Formula, System, Functional, Remark, Free-surface segregation energy from an interstitial site in bulk Cu (negative if bound) (solute at its most stable site on either fracture surface) [eV]
H at the fcc Cu Σ13 (510)[001] symmetric tilt boundary, 0.98 nm² per solute atom, r2SCAN meta-GGA, not checked against measurements, -0.71